Simulation summary

compound & case & functional & remark & base-10 logarithm of the defect diffusivity in cm²/s at 100 °C, Fermi energy at the conduction band edge, with trapping at charge -1 & base-10 logarithm of the defect diffusivity in cm²/s at 200 °C, Fermi energy at the conduction band edge, with trapping at charge -1 & base-10 logarithm of the defect diffusivity in cm²/s at 300 °C, Fermi energy at the conduction band edge, with trapping at charge -1 & base-10 logarithm of the defect diffusivity in cm²/s at 400 °C, Fermi energy at the conduction band edge, with trapping at charge -1 \\
\hline
a-InGaZnO4 (cooled at 270 K/ps) with interstitial H & number of atoms: 168, sample index: 8 & r²SCAN + transition-state theory & a learned potential made the glass; the activation energy is too high, to judge by measurements & -16.2 & -13.3 & -11.4 & -10.0 \\